DFT results

| Compound | Symmetry | Theory | Result |
|---|---|---|---|
| Zn<sub>4</sub>Ag<sub>3</sub> | P6<sub>3</sub>/m, #176 | DFT-r2SCAN | average Bader volume of Ag 17.6 Å³; average Bader volume of Zn 13.7 Å³ |
| RhMn<sub>2</sub>Cr | P4/mmm, #123 | DFT-r2SCAN | logarithmic derivative of the magnetic moment with respect to volume 0.58; bulk modulus (K) 134 GPa |
| GaAgI<sub>3</sub>Br | P1, #1 | r²SCAN+rVV10 | effective mass of holes at an angle of 11° to [111] 1.1 m₀; effective mass of holes at an angle of 21° to [11−1] 1.6 m₀; effective mass of holes at an angle of 22° to [1−10] 2.6 m₀ |
| Cu<sub>2</sub>CeK<sub>2</sub>S<sub>4</sub> | C2/m, #12 | DFT-r2SCAN | magnitude of the Cu quadrupole coupling constant 5.92 MHz; frequency of the uppermost Cu NQR line 3.33 MHz |